First-principles data

DFT-PBEsol gives RbBe2BO3F2 in R32 ([0001] axis strained uniaxially by -2%) a lattice constant a of 4.454 Å, a lattice constant c of 19.47 Å, a density of 2.982 g/cm³, a mean distance to the nearest neighbour of 1.605 Å, a shortest distance from Rb to its first shell of neighbours of 2.817 Å and a longest distance from Rb to its first shell of neighbours of 2.817 Å. Measurements on unstrained RbBe2BO3F2 (R32) find a = 4.434, c = 19.758 Å (single crystal, X-ray diffraction). DFT-PBE gives Ba2LaSbO6 in R-3 (+1% biaxial strain in the (0001) plane) a lattice constant a of 6.247 Å, a lattice constant c of 14.81 Å, a density of 6.281 g/cm³, a mean distance to the nearest neighbour of 2.223 Å, a shortest distance from Ba to its first shell of neighbours of 2.797 Å and a longest distance from Ba to its first shell of neighbours of 2.797 Å. DFT-PBEsol gives KPtS6I in P312 a lattice constant a of 6.144 Å, a lattice constant c of 7.396 Å, a density of 3.801 g/cm³, a mean distance to the nearest neighbour of 2.456 Å, a shortest distance from Pt to its first shell of neighbours of 2.346 Å and a longest distance from Pt to its first shell of neighbours of 2.346 Å. DFT-PBEsol predicts that MgGeO3 in C2/m ((001)-plane biaxial strain: +1.5%) has a lattice constant a of 11.21 Å, a lattice constant b of 2.993 Å, a lattice constant c of 6.386 Å, a density of 4.671 g/cm³, a mean distance to the nearest neighbour of 1.870 Å and a shortest distance from Ge to its first shell of neighbours of 1.744 Å. Measurements on unstrained MgGeO3 (ilmenite, R-3) find a density of 4.97 g/cm³.